Compound & System & Functional & Remark & Result \\
\hline
SiH3SiH2_ad on the Si termination of tetragonal MoSi2(112) already bearing F adatoms at an areal density of 14.5 nm⁻² & slab area 1.24 × 10⁻¹⁴ cm² per cell & RPBE//rev-vdW-DF2 & the same calculation in rev-vdW-DF2 missed its lab check on clean surfaces; the surface itself rearranges; the layer rearranges into a higher form than its reference, and a lower one may exist; an adsorbed state may be short-lived; the layer has a lower arrangement that the search missed; may include a further rebuilding of the surface & formation energy (against SiH4(g) and H2(g)) 1.11 eV; change in adsorption energy from the clean surface (positive if weaker) 1.48 eV \\
oxygen interstitial close to the SiO2/Si3N4 interface & 0.5 Å into the amorphous SiO2 from interface 2, bonded to 2 Si at charge +2, bonded to 2 Si at charge -2, Fermi level at the VBM of amorphous Si3N4, against O2 molecules & HSE & one site in one model; includes a wider rearrangement of the stack; not checked against measurements & formation energy (charge +1) -0.89 eV; formation energy (charge 0) 0.31 eV \\
CF adsorbed on Ru(0001) precovered with 5.9 I per nm² & 1.02 nm² cell & rev-vdW-DF2 & this method missed its lab check on clean surfaces & formation energy (against CH4(g), HF(g) and H2(g)) 1.49 eV; change in adsorption energy from the clean surface (positive if weaker) 0.45 eV \\
SiH3SiHSiH3 adsorbed on (111)-oriented, Ni/Si-terminated NiSi after prior adsorption of 1.7 CH2CHCH2 per nm² & slab area 1.16 × 10⁻¹⁴ cm² per cell & optB88-vdW//rev-vdW-DF2 & the same calculation in rev-vdW-DF2 missed its lab check on clean surfaces & formation energy (against SiH4(g) and H2(g)) -1.23 eV; change in adsorption energy from the clean surface (positive if weaker) -0.03 eV \\
Al(CH2CHCH2)(C2H5) adsorbed on Al-terminated Ni2Al3(10-11) & - & r2SCAN+rVV10//rev-vdW-DF2 & the same calculation in rev-vdW-DF2 missed its lab check & formation energy (against Al(s), CH4(g) and H2(g)) 3.19 eV \\
C2 on Si-precovered (12.3 Si/nm²) Ru/Si-terminated CsCl-type RuSi(110) & slab area 0.97 × 10⁻¹⁴ cm² per cell & RPBE//rev-vdW-DF2 & the same calculation in rev-vdW-DF2 missed its lab check on clean surfaces; the surface itself rearranges & formation energy (against CH4(g) and H2(g)) 4.42 eV; change in adsorption energy from the clean surface (positive if weaker) -0.50 eV \\
Hf(NH3)Br(ads) on HfN(100) with Hf/N termination & - & RPBE//rev-vdW-DF2 & the same calculation in rev-vdW-DF2 missed its lab check & formation energy (against Hf(s), HBr(g), NH3(g) and H2(g)) -1.22 eV \\
substitutional N on the O site in amorphous Ga-Zn-O (Ga:Zn = 1:1) & in place of an O atom that had three Ga neighbors at 1.85, 1.86 and 1.87 Å, Fermi level at the bottom of the conduction band, with 1/2 N2 and 1/2 O2 as references & HSE & a learned potential made the glass; not checked against measurements, and a related check on crystals missed; one site in one model & formation energy (charge +1) 6.26 eV; formation energy (charge -1) 3.52 eV \\
MeCp adsorbed on Rh(100) & - & rev-vdW-DF2 & this method missed its lab check & formation energy (against CH4(g) and H2(g)) 3.60 eV \\
interstitial F in amorphous In-Ga oxide (In:Ga = 2:1) & at a site where it rests at charge -1 as a fluoride ion, with F bonded to Ga at 1.98 Å, In at 2.26 Å, Fermi level at the conduction band minimum, against ½F2 & DD-PBE0 & a learned potential made the glass; not checked against measurements; one site in one model & formation energy (charge -1) -3.25 eV \\
Ge on Si's site near the interface of Si4O5N2 on Si(001) & 1.4 Å into the amorphous Si4O5N2 from interface 2, at a site bonded to 1 N + 3 O, Fermi level at the VBM of Si, against Ge and Si & HSE & one site in one model; not checked against measurements & formation energy (charge 0) 3.34 eV \\
In_Hf defect near the interface between amorphous HfO2 and the amorphous In2O3 beneath it & depth 5.4 Å in a-HfO2 from interface 1, CN(O) = 7, E_F at the a-In2O3 VBM, chemical potentials from tetragonal In and hcp Hf & HISS & one site in one model; includes a wider rearrangement of the stack; a hybrid's energy for a metal is a doubtful reference; not checked against measurements & formation energy (charge +1) 6.33 eV \\
CH2C adsorbed on Ir(111) precovered with 3.9 C per nm² & 1.03 nm² cell & rev-vdW-DF2 & this method missed its lab check on clean surfaces; the search may have missed a lower arrangement of the layer & formation energy (against CH4(g) and H2(g)) 1.83 eV; change in adsorption energy from the clean surface (positive if weaker) 0.49 eV \\
CHCCHC(ads) on RuAl(110) with Al/Ru termination & - & rev-vdW-DF2 & this method missed its lab check & formation energy (against CH4(g) and H2(g)) 4.58 eV \\
PH2 adsorbed on Al/Cu-terminated θ-CuAl2(101) & - & optB88-vdW//rev-vdW-DF2 & the same calculation in rev-vdW-DF2 missed its lab check & formation energy (against PH3(g) and H2(g)) -0.79 eV \\
V_O containing one H in amorphous In_1Ga_1Mg_1O_x & mean across sites, E_F at CBM, reservoirs ½O2 and ½H2 & r²SCAN & a learned potential made the glass; not checked against measurements & formation energy (charge +1) 3.63 eV \\
H_O in a-InSnO (In:Sn = 9:1) & mean across sites, E_F at CBM, reservoirs ½O2 and ½H2 & HSE06 (relaxed in HSE06) & a learned potential made the glass; not checked against measurements; some of its traps are shallow in r2SCAN, and may ionise in a larger cell & formation energy (charge +1) 2.43 eV \\
Zn on Si's site near the interface of amorphous SiO2 on amorphous InGaZnO4 & 0.8 Å into the amorphous SiO2 from interface 2, at a site bonded to 4 O, Fermi level at the VBM of amorphous InGaZnO4, against hcp Zn and Si & HISS & one site in one model; includes a wider rearrangement of the stack; not converged with the cell's size; a hybrid's energy for a metal is a doubtful reference; not checked against measurements & formation energy (charge 0) 7.32 eV; formation energy (charge -1) 9.81 eV; formation energy (charge -2) 12.00 eV \\
missing As atom near the interface of an Al2O3 film on In0.5Ga0.5As(110) & 5.0 Å into the In0.5Ga0.5As from interface 1, the upper (110) face of In0.5Ga0.5As against Al2O3, at a site bonded to 2 Ga + 2 In, Fermi level at the VBM of In0.5Ga0.5As, against grey As & HISS & one site in one model; includes a wider rearrangement of the stack; not checked against measurements & formation energy (charge +1) 2.49 eV; formation energy (charge -1) 4.08 eV \\
H interstitial near where SiO2 meets the (1-100) face of GaN & 1.3 Å into the GaN from interface 2, bonded to 1 N at charge +1, bonded to 3 Ga at charge -1, Fermi level at the VBM of GaN, against H2 molecules & r²SCAN & one site in one model; not checked against measurements & formation energy (charge +1) -0.51 eV \\
CH2CH2OH(ads) on PhEt/Mo(110) (PhEt coverage 1.7 nm⁻²) & 1.75 nm² cell, PhEt: ethylbenzene & RPBE//rev-vdW-DF2 & the same calculation in rev-vdW-DF2 missed its lab check on clean surfaces; the search may have missed a lower arrangement of the layer & formation energy (against CH4(g), H2O(g) and H2(g)) 2.58 eV \\
SiH3 adsorbed on Si-terminated MnP-type RhSi(011) (axes b < a < c) precovered with 4.4 PF3 per nm² & slab area 1.58 × 10⁻¹⁴ cm² per cell & optB88-vdW//rev-vdW-DF2 & the same calculation in rev-vdW-DF2 missed its lab check on clean surfaces & formation energy (against SiH4(g) and H2(g)) -0.34 eV \\
interstitial O atom in the vicinity of the a-HfO2/a-In3GaZn2O8 interface & 4.3 Å into the amorphous In3GaZn2O8 from interface 2, bonded to 2 In + 2 Zn at charge +2, bonded to 3 In + 1 Zn at charge -2, Fermi level at the VBM of amorphous In3GaZn2O8, against O2 molecules & r²SCAN & one site in one model; the defect moves or rebonds away from this site; its depth differs with its charge; not checked against measurements & formation energy (charge +2) 0.47 eV \\
silicon vacancy near the interface of SiO2 with the (001) surface of relaxed Si0.5Ge0.5 & 1.8 Å into the Si0.5Ge0.5 from interface 2, at a site bonded to 1 Ge + 1 O + 2 Si, Fermi level at the VBM of Si0.5Ge0.5, against Si & HSE & one site in one model; the defect moves or rebonds away from this site; includes a wider rearrangement of the stack; not checked against measurements & formation energy (charge +1) 2.74 eV \\